First-principles data

When Au migration by the vacancy mechanism in OsAl (Pm-3m) (on Os's site, paired with a vacancy of Os) is calculated with optB86b-vdW on r2SCAN geometries (remark: not checked against measurements), the solute–vacancy binding enthalpy at 0 K (positive when the pair is bound) is 0.25 eV. When vacancy-mediated migration of W in AlV2C (P6_3/mmc) (on Al's site, paired with a vacancy of Al) is calculated with PBEsol on r2SCAN geometries (remark: not checked against measurements), the solute–vacancy binding enthalpy at 0 K (positive when the pair is bound) is -0.02 eV. We ran optB86b-vdW on r2SCAN geometries on vacancy-mediated migration of Pt in NbC (Fm-3m) (on C's site, paired with a vacancy of C) (remark: not checked against measurements) and found that its solute–vacancy binding enthalpy at 0 K (positive when the pair is bound) is 0.01 eV. When vacancy-mediated migration of Hf in TiRu (Pm-3m) (on Ti's site, paired with a vacancy of Ti) is calculated with PBEsol on r2SCAN geometries (remark: not checked against measurements), the solute–vacancy binding enthalpy at 0 K (positive when the pair is bound) is 0.11 eV. We ran r2SCAN on vacancy-mediated migration of Zr in Mo2C (Pbcn) (on Mo's site, paired with a vacancy of Mo, axes a < c < b) (remark: not checked against measurements) and found that its solute–vacancy binding enthalpy at 0 K (positive when the pair is bound) is 0.06 eV. When vacancy-mediated migration of Si in ZrB2 (P6/mmm) (on Zr's site, paired with a vacancy of Zr) is calculated with r2SCAN (remark: not checked against measurements; may not be converged with the cell's size), the solute–vacancy binding enthalpy at 0 K (positive when the pair is bound) is 1.20 eV. We ran RPBE on r2SCAN geometries on vacancy-mediated migration of Pt in Mo3Si (Pm-3n) (on Mo's site, paired with a vacancy of Mo) (remark: not checked against measurements) and found that its solute–vacancy binding enthalpy at 0 K (positive when the pair is bound) is 1.21 eV. We ran r2SCAN on vacancy-mediated migration of Hf in Al3Ni2 (P-3m1) (on Al's site, paired with a vacancy of Al) (remark: not checked against measurements; the host rearranges differently round the pair and the lone vacancy; in the lowest pair an atom of Ni has filled the Al vacancy and left its own site empty) and found that its solute–vacancy binding enthalpy at 0 K (positive when the pair is bound) is 0.73 eV. When Sb migration by the vacancy mechanism in NbSi2 (P6222) (on Si's site, paired with a vacancy of Si) is calculated with RPBE on r2SCAN geometries (remark: not checked against measurements), the solute–vacancy binding enthalpy at 0 K (positive when the pair is bound) is 0.64 eV. When vacancy-mediated migration of Li in TiB2 (P6/mmm) (on Ti's site, paired with a vacancy of Ti) is calculated with optB86b-vdW on r2SCAN geometries (remark: not checked against measurements; may not be converged with the cell's size), the solute–vacancy binding enthalpy at 0 K (positive when the pair is bound) is -0.39 eV. When Mn migration by the vacancy mechanism in Ru2Al3 (I4/mmm) (on Al's site, paired with a vacancy of Al) is calculated with RPBE on r2SCAN geometries (remark: not checked against measurements), the solute–vacancy binding enthalpy at 0 K (positive when the pair is bound) is -0.02 eV. We ran PBEsol on r2SCAN geometries on vacancy-mediated migration of Pt in AlSc (Pm-3m) (on Sc's site, paired with a vacancy of Sc) (remark: not checked against measurements; may not be converged with the cell's size) and found that its solute–vacancy binding enthalpy at 0 K (positive when the pair is bound) is 0.11 eV. We ran optB86b-vdW on r2SCAN geometries on vacancy-mediated migration of Rh in TaC (Fm-3m) (on C's site, paired with a vacancy of C) (remark: not checked against measurements) and found that its solute–vacancy binding enthalpy at 0 K (positive when the pair is bound) is 0.13 eV. When Hf migration by the vacancy mechanism in NiSi (Pnma) (on Ni's site, paired with a vacancy of Ni, axes b < a < c) is calculated with optB86b-vdW on r2SCAN geometries (remark: not checked against measurements; the host rearranges differently round the pair and the lone vacancy), the solute–vacancy binding enthalpy at 0 K (positive when the pair is bound) is 0.63 eV. When vacancy-mediated migration of Pt in MoP (P-6m2) (on P's site, paired with a vacancy of P) is calculated with RPBE on r2SCAN geometries (remark: not checked against measurements), the solute–vacancy binding enthalpy at 0 K (positive when the pair is bound) is 0.16 eV. When vacancy-mediated migration of Ir in TiSi2 (Cmcm) (on Ti's site, paired with a vacancy of Ti, axes a < c < b) is calculated with PBEsol on r2SCAN geometries (remark: not checked against measurements), the solute–vacancy binding enthalpy at 0 K (positive when the pair is bound) is 0.25 eV. When vacancy-mediated migration of Be in IrSi (Pnma) (on Si's site, paired with a vacancy of Si, axes b < a < c) is calculated with RPBE on r2SCAN geometries (remark: not checked against measurements), the solute–vacancy binding enthalpy at 0 K (positive when the pair is bound) is 0.10 eV. When Fe migration by the vacancy mechanism in TiC (Fm-3m) (on C's site, paired with a vacancy of C) is calculated with RPBE on r2SCAN geometries (remark: not checked against measurements), the solute–vacancy binding enthalpy at 0 K (positive when the pair is bound) is 0.12 eV. When vacancy-mediated migration of Si in ZrC (Fm-3m) (on C's site, paired with a vacancy of C) is calculated with optB86b-vdW on r2SCAN geometries (remark: not checked against measurements), the solute–vacancy binding enthalpy at 0 K (positive when the pair is bound) is 0.12 eV. When Pt migration by the vacancy mechanism in Ti2CN (I41/amd) (an ordered alloy, on Ti's site, paired with a vacancy of Ti) is calculated with RPBE on r2SCAN geometries (remark: not checked against measurements), the solute–vacancy binding enthalpy at 0 K (positive when the pair is bound) is 0.51 eV. When Zr migration by the vacancy mechanism in RhSi (Pnma) (on Rh's site, paired with a vacancy of Rh, axes b < a < c) is calculated with PBEsol on r2SCAN geometries (remark: not checked against measurements; may not be converged with the cell's size; the host rearranges differently round the pair and the lone vacancy), the solute–vacancy binding enthalpy at 0 K (positive when the pair is bound) is 0.50 eV. We ran optB86b-vdW on r2SCAN geometries on In migration by the vacancy mechanism in W2C (P-31m) (on W's site, paired with a vacancy of W) (remark: not checked against measurements; the host rearranges differently round the pair and the lone vacancy) and found that its solute–vacancy binding enthalpy at 0 K (positive when the pair is bound) is 0.92 eV. We ran PBEsol on r2SCAN geometries on vacancy-mediated migration of vanadium in TaB2 (P6/mmm) (on Ta's site, paired with a vacancy of Ta) (remark: not checked against measurements) and found that its solute–vacancy binding enthalpy at 0 K (positive when the pair is bound) is -0.03 eV. We ran optB86b-vdW on r2SCAN geometries on vacancy-mediated migration of In in Pd2Si (P-62m) (on Pd's site, paired with a vacancy of Pd) (remark: not checked against measurements; the host rearranges differently round the pair and the lone vacancy) and found that its solute–vacancy binding enthalpy at 0 K (positive when the pair is bound) is 0.24 eV. We ran PBEsol on r2SCAN geometries on vacancy-mediated migration of Mn in MoC (P-6m2) (on C's site, paired with a vacancy of C) (remark: not checked against measurements) and found that its solute–vacancy binding enthalpy at 0 K (positive when the pair is bound) is 0.28 eV. When vacancy-mediated migration of K in TiN (Fm-3m) (on Ti's site, paired with a vacancy of Ti) is calculated with PBEsol on r2SCAN geometries (remark: not checked against measurements), the solute–vacancy binding enthalpy at 0 K (positive when the pair is bound) is 0.00 eV. We ran r2SCAN on Mo migration by the vacancy mechanism in NbAl3 (I4/mmm) (starting from Mo on Al's site and a vacancy of Al, whose lowest pair has Mo moved to Nb's site) (remark: not checked against measurements; the host rearranges differently round the pair and the lone vacancy) and found that its solute–vacancy binding enthalpy at 0 K (positive when the pair is bound) is 1.07 eV. We ran PBEsol on r2SCAN geometries on vacancy-mediated migration of Ta in Ti3SiC2 (P6_3/mmc) (starting from Ta on Si's site and a vacancy of Si, whose lowest pair has Ta moved to Ti's site) (remark: not checked against measurements; the host rearranges differently round the pair and the lone vacancy) and found that its solute–vacancy binding enthalpy at 0 K (positive when the pair is bound) is 0.07 eV. When vacancy-mediated migration of Li in NiSi2 (Fm-3m) (on Si's site, paired with a vacancy of Si) is calculated with optB86b-vdW on r2SCAN geometries (remark: not checked against measurements; may not be converged with the cell's size), the solute–vacancy binding enthalpy at 0 K (positive when the pair is bound) is -0.27 eV. We ran RPBE on r2SCAN geometries on vacancy-mediated migration of Pd in AlRh (Pm-3m) (on Rh's site, paired with a vacancy of Rh) (remark: not checked against measurements) and found that its solute–vacancy binding enthalpy at 0 K (positive when the pair is bound) is 0.14 eV. We ran RPBE on r2SCAN geometries on vacancy-mediated migration of Pt in HfC (Fm-3m) (on C's site, paired with a vacancy of C) (remark: not checked against measurements) and found that its solute–vacancy binding enthalpy at 0 K (positive when the pair is bound) is 0.22 eV.